Relaxed structures from a DFT study of the aqueous oxidation of the Si-Si bond of SiF3-Si(SiH3)(GeH3)2 (a cluster model of SiGe) by peracetic acid; 3 further explicit waters, multistep oxidation

They can include metastable forms and fragments. Learned potentials proposed many of the starting structures.

The reactants' complex (2 C, 3 F, 2 Ge, 19 H, 6 O and 3 Si atoms, singlet), relaxed in B3LYP-D4 in a continuum of water:
35
pbc="F F F"
F -3.122 0.909 -1.995
Si -1.809 0.639 -1.088
F -0.938 1.964 -1.348
F -2.393 0.779 0.402
Si -0.858 -1.393 -1.666
Si -2.157 -2.198 -3.446
Ge -1.053 -2.871 0.219
Ge 1.401 -1.007 -2.366
O 0.489 0.572 0.499
O 1.024 -0.461 1.32
C 0.647 -0.344 2.612
C 1.135 -1.514 3.408
O -0.015 0.581 3.036
O 1.137 4.258 0.384
O 2.494 2.011 -0.234
O -0.741 3.112 2.019
H -1.634 -3.521 -3.877
H -2.106 -1.266 -4.602
H -3.573 -2.36 -3.025
H -2.046 -3.997 -0.136
H 0.315 -3.497 0.538
H -1.576 -2.122 1.456
H 1.713 -1.921 -3.569
H 2.38 -1.332 -1.226
H 1.587 0.46 -2.798
H -0.466 2.196 2.241
H 1.556 -1.147 4.355
H 1.877 -2.105 2.857
H 0.264 -2.148 3.637
H 2.083 2.901 -0.064
H 0.453 3.876 0.992
H 1.322 1.087 0.209
H 2.575 1.936 -1.198
H 1.61 4.918 0.914
H -1.577 3.007 1.541

The products' complex (2 C, 3 F, 2 Ge, 19 H, 6 O and 3 Si atoms, singlet), relaxed in B3LYP-D4 in a continuum of water:
35
pbc="F F F"
F 0.756 -1.306 1.943
Si -0.835 -1.052 1.445
F -1.288 -2.411 2.239
F -2.467 -0.807 1.008
Si -1.262 -1.411 -1.576
Si -2.801 0.341 -1.873
Ge 0.326 -1.436 -3.371
Ge -2.361 -3.538 -1.509
O -0.37 -1.174 -0.162
O 2.654 1.484 1.711
C 2.359 1.825 2.86
C 3.339 2.501 3.772
O 1.178 1.633 3.398
O -0.779 0.455 2.176
O 1.725 0.43 -0.424
O 0.722 2.277 -1.859
H -2.301 1.558 -1.178
H -4.154 0.012 -1.355
H -2.932 0.66 -3.321
H 0.874 -0.033 -3.705
H 1.525 -2.348 -3.034
H -0.358 -1.986 -4.641
H -3.14 -3.748 -2.825
H -3.36 -3.628 -0.336
H -1.341 -4.687 -1.365
H 1.996 0.814 0.481
H 3.497 1.868 4.66
H 4.292 2.672 3.259
H 2.916 3.456 4.121
H 0.502 1.16 2.81
H -1.584 0.99 2.111
H 0.996 -0.25 -0.297
H 1.321 1.193 -0.993
H -0.102 2.615 -1.471
H 0.456 1.872 -2.702

An intermediate (2 C, 3 F, 2 Ge, 19 H, 6 O and 3 Si atoms, singlet), relaxed in B3LYP-D4 in a continuum of water:
35
pbc="F F F"
F -0.092 2.728 -1.874
Si -0.354 1.108 -1.468
F 0.955 0.646 -2.365
F -1.692 1.025 -2.404
Si -0.331 1.648 0.829
Si -1.429 3.71 1.034
Ge -1.464 0.09 2.245
Ge 1.936 2.007 1.514
O -0.604 -0.605 -0.907
O -0.786 -1.56 -1.993
C -2.011 -2.13 -1.972
C -2.163 -3.072 -3.131
O -2.854 -1.888 -1.135
O 1.918 -1.715 2.674
O 1.397 -1.931 0.168
O 3.151 -0.735 -1.252
H -2.73 3.691 0.312
H -0.607 4.818 0.482
H -1.708 4.013 2.464
H -2.966 0.064 1.886
H -0.926 -1.349 2.129
H -1.343 0.528 3.723
H 2.545 3.178 0.714
H 1.992 2.369 3.014
H 2.823 0.767 1.288
H 2.547 -0.159 -1.76
H -2.631 -4 -2.774
H -1.205 -3.288 -3.619
H -2.843 -2.6 -3.859
H 2.402 -0.889 2.834
H 1.099 -1.627 3.189
H 1.571 -1.808 1.172
H 0.572 -1.422 -0.105
H 2.165 -1.487 -0.358
H 3.663 -0.126 -0.694

The products' complex (2 C, 3 F, 2 Ge, 19 H, 6 O and 3 Si atoms, singlet), relaxed in B3LYP-D4 in a continuum of water:
35
pbc="F F F"
F 3.253 -0.634 -0.76
Si 1.774 -0.925 -1.484
F 2.186 -0.019 -2.769
F 2.042 -2.527 -1.485
Si 1.129 0.431 1.206
Si -0.902 1.335 1.958
Ge 1.883 -1.233 2.755
Ge 2.757 2.183 0.997
O 0.226 -1.319 -2.439
O -1.564 -2.449 -0.926
C -2.403 -1.771 -0.328
C -3.218 -2.305 0.809
O -2.657 -0.511 -0.616
O -0.069 2.926 -1.77
O -1.359 0.728 -2.603
O 0.873 -0.274 -0.286
H -0.614 2.113 3.194
H -1.897 0.285 2.292
H -1.495 2.258 0.953
H 0.863 -2.388 2.863
H 2.057 -0.615 4.159
H 3.238 -1.829 2.32
H 2.443 3.358 1.949
H 2.746 2.727 -0.45
H 4.186 1.69 1.306
H 0.864 2.734 -1.579
H -3.071 -3.386 0.914
H -4.282 -2.07 0.655
H -2.898 -1.795 1.732
H -0.449 -1.837 -1.894
H -0.432 3.227 -0.921
H -1.887 0.952 -3.385
H -0.905 1.567 -2.309
H -2.121 -0.131 -1.375
H -0.298 -0.496 -2.684

A reactant or product on its own (3 F, 2 Ge, 9 H, 1 O and 3 Si atoms, singlet), relaxed in B3LYP-D4 in a continuum of water:
18
pbc="F F F"
F 3.13 1.393 -0.824
Si 2.331 1.482 0.544
F 2.424 2.987 1.032
F 3.141 0.611 1.595
O 0.834 1.02 0.401
Si -0.387 -0.074 -0.021
Si -2.411 1.1 0.147
Ge 0.047 -0.807 -2.26
Ge -0.267 -1.901 1.523
H -2.62 1.585 1.536
H -3.523 0.186 -0.221
H -2.414 2.266 -0.776
H 1.43 -1.487 -2.331
H 0.033 0.386 -3.237
H -1.029 -1.821 -2.694
H -1.344 -2.948 1.176
H 1.121 -2.568 1.442
H -0.496 -1.411 2.967
